Calculated properties

formula  space group  case  method  remark  result
diamond cubic Si  Fd-3m  H_{i}-Pt_{Si} pair, energetically preferred configuration in each charge state  DFT-HSE06  it may have changed its form  change in formation energy at +2% biaxial strain in the (001) plane in the most favourable orientation (charge 0) -166 meV
Mo  Im-3m  randomly distributed substitutional Zr on Mo sites, defect-to-lattice-site ratio 3.0:100  DFT-PBEsol  -  shortest distance from Zr to the nearest Zr 2.80 Å; shortest distance from Zr to the nearest Mo 2.72 Å; shortest distance from Mo to the nearest Mo 2.61 Å
TaCl5 adsorbed on hydroxylated monoclinic HfO2(001) with 7.6 × 10¹⁴ bridging OH per cm²  -  intact molecule, surface coverage 0.95 nm^-2  r2SCAN+rVV10  -  net Bader charge on the adsorbate -0.23 e; vacuum level shift on adsorption 1.05 eV
hydroxylated α-cristobalite SiO2(101) (single silanols, 4.9 OH/nm²)  -  band of the C-H stretch of CH2 bonded to C and N (the lower in wavenumber of 2 such; 3 modes per cell) at the reacting site after the step O-H* + Hf(NEt2)4 → O-Hf(NEt2)3* + HNEt2, 1.6 nm² surface cell  DFT-PBEsol  the product may have lower forms  mean length of the stretching bonds 1.115 Å
HCOOH* → CHOH* + O* step on the (0001) facet of Ru precovered with 0.6 p-cymene per nm²  -  1.59 nm² cell, cymene: p-cymene  rev-vdW-DF2  not checked against measurements; an adsorbed state may be short-lived  reaction energy (each species adsorbed separately) -0.59 eV
rhombohedral LaAlO3  R-3c  vacancy of O next to a vacancy of O, charge 0  DFT-r2SCAN  the vacancy's electrons may be shared out unevenly  Bader charge of Al (one atom 1.3 Å from the defect's centre) 1.17 e; Bader charge of La (mean over 2 atoms 2.3 Å from the defect's centre) 1.94 e; Bader charge of O (one atom 2.3 Å from the defect's centre) -1.59 e; Bader charge of O (one atom 2.8 Å from the defect's centre) -1.58 e; Bader charge of Al (one atom 3.0 Å from the defect's centre) 2.21 e; Bader charge of O (mean over 2 atoms 3.0 Å from the defect's centre) -1.58 e
HfSiO4  I41/amd  F on O's site next to Si on Hf's site, in its lowest form at each charge  DD-r2SCAN  not checked against measurements  lowest principal value of the elastic dipole (positive if it expands the crystal) (charge +1, Fermi level at the valence band top) -22.6 eV; middle principal value of the elastic dipole (positive if it expands the crystal) (charge +1, Fermi level at the valence band top) -8.8 eV; highest principal value of the elastic dipole (positive if it expands the crystal) (charge +1, Fermi level at the valence band top) 7.3 eV
gaseous ScH2  -  name: scandium dihydride  binary-encounter-Bethe (BEB) theory on G0W0 levels//ωB97X-D3(BJ)  not checked against measurements  peak total electron-impact ionization cross section 6.08 Å²; electron energy at the peak of the ionization cross section 55 eV